Calculated properties

At the MACE-MPA-0 (machine-learned potential) level, In3Ga2P2Sb3 (C2, No. 5) shows a lowest optical phonon at the zone centre (negative if imaginary) of 59.44 cm⁻¹.
At the r2SCAN level, AgCdPO4 (I-4, No. 82) (at the lattice parameters of NaCdPO4) shows a lowest optical phonon at the zone centre (negative if imaginary) of 52.01 cm⁻¹, a mean electronic relative permittivity of 2.965, a long-wavelength refractive index (mean over directions) of 1.722 and a birefringence (extraordinary less ordinary index) of -0.022.
At the PBEsol level, lead diselenide (Pa-3, No. 205) shows a lowest optical phonon at the zone centre (negative if imaginary) of 12.70 cm⁻¹.
According to r2SCAN, Ti2GaGe3 (Amm2, No. 38) (+2.4% (001) biaxial strain, out-of-plane dimension fixed) has a lowest optical phonon at the zone centre (negative if imaginary) of 92.95 cm⁻¹.
According to PBEsol, Pb5SeTe4 (R-3m, No. 166) has a lowest optical phonon at the zone centre (negative if imaginary) of 32.24 cm⁻¹.
According to HSE06, Ti2Ag (I4/mmm, No. 139) (+1% uniaxial deformation along [100]) has a lowest optical phonon at the zone centre (negative if imaginary) of 131.1 cm⁻¹.
At the r2SCAN level, RuSn2 (I4/mcm, No. 140) (-1% equibiaxial strain in (110)) shows a lowest optical phonon at the zone centre (negative if imaginary) of 69.43 cm⁻¹.
According to PBEsol, In3Al2PSb4 (R3m) (+3% biaxial strain in the (0001) plane, other dimensions held) has a lowest optical phonon at the zone centre (negative if imaginary) of 27.97 cm⁻¹.
At the PET-OMAD-S+D3(BJ) (machine-learned potential) level, Ga2Al2As3Sb (C2) (-1% biaxial strain in the (001) plane) shows a lowest optical phonon at the zone centre (negative if imaginary) of 65.69 cm⁻¹.
At the PBEsol level, TiVC (I4_1md, No. 109) shows a lowest optical phonon at the zone centre (negative if imaginary) of 206.6 cm⁻¹, a resistivity from phonons at 300 K (in the basal plane) of 43.50 μΩ cm, a resistivity from phonons at 300 K (along c) of 131.4 μΩ cm, an electron-phonon coupling constant λ of 0.346 and an electrons' mean free path at 300 K of 3.057 nm.
At the rVV10 level, HfSnPtSe6 (R3, No. 146) (+2.4% (0001) biaxial strain, out-of-plane dimension fixed) shows a lowest optical phonon at the zone centre (negative if imaginary) of 14.94 cm⁻¹.
According to PBEsol, H4PbNCl3 (R3, No. 146) (shear strain of +1.12% between the [1-100] and [0001] directions) has a lowest optical phonon at the zone centre (negative if imaginary) of 60.53 cm⁻¹, a mean electronic relative permittivity of 3.640 and a long-wavelength refractive index (mean over directions) of 1.908.
At the MACE-MPA-0 (machine-learned potential) level, Li4Se3S (P3m1, No. 156) shows a lowest optical phonon at the zone centre (negative if imaginary) of 32.63 cm⁻¹.
According to PBEsol, Zr4CN3 (Pmmm, No. 47) has a lowest optical phonon at the zone centre (negative if imaginary) of 148.2 cm⁻¹, an electron-phonon coupling constant λ of 0.561 and an electrons' mean free path at 300 K of 7.133 nm.
At the r2SCAN level, InAl3N4 (P3m1) (at 4 GPa) shows a lowest optical phonon at the zone centre (negative if imaginary) of 96.89 cm⁻¹, a mean lattice thermal conductivity at 300 K of 105.0 W/(m K), a lattice thermal conductivity across the c axis at 300 K of 137.5 W/(m K), a lattice thermal conductivity along the c axis at 300 K of 39.76 W/(m K) and a mean lattice thermal conductivity at 300 K with a single isotope of each element of 105.6 W/(m K).
According to PBEsol, Zn2HgAsI3 (Pm) (+2.4% biaxial strain in the (010) plane) has a lowest optical phonon at the zone centre (negative if imaginary) of 23.67 cm⁻¹.
At the PBEsol level, Mg5CdPt4Au2 (I4/mmm, No. 139) shows a lowest optical phonon at the zone centre (negative if imaginary) of 61.08 cm⁻¹.
At the SevenNet-0 (machine-learned potential) level, LaPtAs (P6_3/mmc, No. 194) shows a lowest optical phonon at the zone centre (negative if imaginary) of 22.32 cm⁻¹.
At the PBEsol level, Ru2Al3 (I4/mmm) shows a lowest optical phonon at the zone centre (negative if imaginary) of 144.9 cm⁻¹.
According to r2SCAN, Zn6HfO8 (Fm-3m, No. 225) has a lowest optical phonon at the zone centre (negative if imaginary) of 46.11 cm⁻¹, a mean electronic relative permittivity of 4.527, a long-wavelength refractive index (mean over directions) of 2.128 and a birefringence (extraordinary less ordinary index) of 0.000.
At the r2SCAN level, Al6SbAs5 (Cm) (on the lattice of Ga6SbAs5) shows a lowest optical phonon at the zone centre (negative if imaginary) of 50.88 cm⁻¹.
According to MACE-MPA-0 (machine-learned potential), WNi2 (P6/mmm, No. 191) has a lowest optical phonon at the zone centre (negative if imaginary) of 104.5 cm⁻¹.
According to HISS, VMoGe4 (C2/m, No. 12) has a lowest optical phonon at the zone centre (negative if imaginary) of 143.8 cm⁻¹.
According to r2SCAN, VZn5 (Cmmm, No. 65) has a lowest optical phonon at the zone centre (negative if imaginary) of 123.2 cm⁻¹.
According to SevenNet-0 (machine-learned potential), ZrTi2TaN4 (P2/m, No. 10) has a lowest optical phonon at the zone centre (negative if imaginary) of -44.92 cm⁻¹.
At the PBEsol level, YPd2Al (P6_3/mmc, No. 194) shows a lowest optical phonon at the zone centre (negative if imaginary) of 75.97 cm⁻¹.
According to PBEsol, CdHg3S3Te (Pmn2_1, No. 31) has a lowest optical phonon at the zone centre (negative if imaginary) of 20.74 cm⁻¹.
At the r2SCAN level, Zr2CuSn (P4/mmm, No. 123) (at the lattice parameters of Ti2CuSn) shows a lowest optical phonon at the zone centre (negative if imaginary) of 152.1 cm⁻¹.
According to PBEsol, Ga2AlB3N2P4 (Cm, No. 8) (-0.75% equibiaxial strain in (001)) has a lowest optical phonon at the zone centre (negative if imaginary) of 73.05 cm⁻¹.
According to PBEsol, hexagonal iron germanide has a lowest optical phonon at the zone centre (negative if imaginary) of 126.6 cm⁻¹.
According to HSE06+D3, AlSBr (Pmn21) (on the lattice of GaSBr) has a lowest optical phonon at the zone centre (negative if imaginary) of 44.62 cm⁻¹.
According to PBEsol, Mg2Cd2HgSe5 (Imm2) has a lowest optical phonon at the zone centre (negative if imaginary) of 24.82 cm⁻¹.